Calculated properties

## the reaction Ta(CH3)3Cl2* + Al(CH3)3* → Al(CH3)3Cl* + Ta(CH3)3Cl* on Al-terminated Al3Ta(110)
rev-vdW-DF2 results
remark: DFT didn't follow the whole path
d(Ta–Cl) at the transition state for the bond being cleaved: 2.36 Å
Cl-Al bond length in the transition state (forming bond): 5.22 Å
imaginary frequency of the transition state (magnitude, rigid slab): 81 cm^-1
net charge on the adsorbate at the saddle point (Bader partitioning): -1.51 e
ZPE correction to the forward barrier: -0.02 eV

## Ta(CH3)3Cl* → Ta(CH3)3* + Cl* on the Si-terminated TaSi2(10-12) surface
rev-vdW-DF2 results
d(Ta–Cl) at the transition state for the bond being cleaved: 3.11 Å
imaginary frequency of the transition state (magnitude, rigid slab): 124 cm^-1
net charge on the adsorbate at the saddle point (Bader partitioning): -0.50 e
ZPE correction to the forward barrier: -0.02 eV

## surface reaction Ta(CH3)2Cl2(a) → Ta(CH3)2Cl(a) + Cl(a) on the N termination of ε-TaN(10-11)
rev-vdW-DF2 results
d(Ta–Cl) at the transition state for the bond being cleaved: 3.12 Å
imaginary frequency of the transition state (magnitude, rigid slab): 25 cm^-1
net charge on the adsorbate at the saddle point (Bader partitioning): -0.39 e
ZPE correction to the forward barrier: -0.06 eV